With r2SCAN+rVV10, we obtain for the etch step (*O)3Si(OH) + HCl(g) → (*O)2SiCl(OH) + *OH (HCl breaking the Si-O back bond) on amorphous SiO2 with 4.1 OH per nm² (at a site where one Si atom starts bonded to O at 1.60, O at 1.63, O at 1.64, O at 1.64 Å, 1.45 nm² cell) (remark: one patch of a glass that a learned potential made; one site of one small amorphous model; the surface is metastable, as it has a lower form) a net Bader charge on the reacting Si atom at the saddle point of 3.29 e, a net Bader charge on the reacting O atom at the saddle point of -1.58 e, a net Bader charge on the reacting Cl atom at the saddle point of -0.71 e and a net Bader charge on the reacting H atom at the saddle point of 0.65 e.
With r2SCAN+rVV10, we obtain for the etch step (*N)2(*NH)SiH + H2O(g) → (*N)2SiH(OH)···*NH2 (H2O adding across the Si-N back bond (to *NH)) on β-Si₃N₄(0001) with surface group densities of 6.0 nm⁻² for NH₂ and 6.0 nm⁻² for NH (periodic slab with a lateral area of 1.50 nm²) (remark: charges from the smooth valence density) a q_Bader(reacting Si) at the TS of 3.01 e, a q_Bader(reacting N) at the TS of -1.91 e, a q_Bader(reacting O) at the TS of -1.39 e and a q_Bader(reacting H) at the TS of 0.57 e.